Simulation summary

Crystal	System	Theory	Remark	Ead (negative values indicate attraction to the surface) [eV]
RuCp2 adsorbed on Si(100)-(2×1), with one NH2 and one H on each dimer, and every NH2 on the same side of the row	coverage 0.85 per nm², intact	HSE06-D3//r²SCAN+rVV10	not checked against measurements	-0.70